DFT results

* orthorhombic phosphorus (Cmce, orthorhombic), A17 type, a < c < b, [010] tensile loading with all other stress components relaxed: r2SCAN+rVV10 bond length d of the most stretched P–P pair at a tensile strain of 0% 2.249 Å, bond length d of the most stretched P–P pair at a tensile strain of 1% 2.251 Å, bond length d of the most stretched P–P pair at a tensile strain of 2.5% 2.252 Å, bond length d of the most stretched P–P pair at a tensile strain of 5% 2.254 Å